| Crystal | Space group | System | Functional | Result |
|---|---|---|---|---|
| (010) B4PAs2Sb surface | Cm | 3.4 Å film | EV93 | ionization potential (IP) 4.97 eV |
| M-type GdTaO4 | C2/c | Au substituting for Ta, 1 in 4 | r²SCAN | energy of substitution 12.80 eV |
| scandium iridium oxide Sc3IrO6 | R-3 | - | HSE06 | theoretical largest gap near EF 3.870 eV; theoretical HOMO-LUMO energy gap ΔEHL 3.870 eV |
| calcium lanthanum tantalum oxide Ca2LaTaO6 | C2/m | (010) facet, 5.9 Å film | PBEsol | electron affinity χ 2.40 eV |
| Sc5GeTe4 | I4/m | - | r2SCAN+SOC | density of electronic states g(E) within roughly 0.2 eV on either side of the Fermi level 0.607 states/eV per atom |
| zinc gallium selenide Zn3Ga2Se6 | R3 | neutral Ga vacancy (site 1 of 2), 44-atom cell, from the pure elements | PBEsol | defect formation energy 4.13 eV |
| Ir3Ni | Pmmm | - | HSE06 | density of electronic states g(E) within roughly 0.4 eV on either side of the Fermi level 0.807 states/eV per atom |
| (11-20) Hf2CBi surface | P6_3/mmc | 6.8 Å film | PBEsol | E_surf 1.81 J/m2 |